Calculated properties

Crystal & System & Theory & Remark & Thermodynamic energy threshold E$_{thr}$ at 0 K [eV] \\
\hline
gas-phase dissociative electron attachment e⁻ + SnCl3(SMe) → SnCl2(SMe)⁻ + Cl & - & CCSD(T)//ωB97X-D3(BJ) & not checked against measurements & -0.07 \\
the gas-phase ion-pair formation e⁻ + ScPhCl2 → ScCl2⁺ + Ph⁻ + e⁻ & - & r²SCAN-D4//ωB97X-D3(BJ) & not checked against measurements & 9.47 \\
gas-phase dissociative ionization e⁻ + Zr(NMe2)3(O2CH) → Zr(NMe2)3 + O2CH⁺ (rearranged) + 2 e⁻ & - & B2GP-PLYP-D3(BJ)//ωB97X-D3(BJ) & not checked against measurements & 13.28 \\
THF⁺ + Mo(CO)5 + 2 e⁻ channel of gas-phase electron-impact ionization of Mo(CO)5(thf) & thf: tetrahydrofuran & B2GP-PLYP-D3(BJ)//ωB97X-D3(BJ) & not checked against measurements & 10.58 \\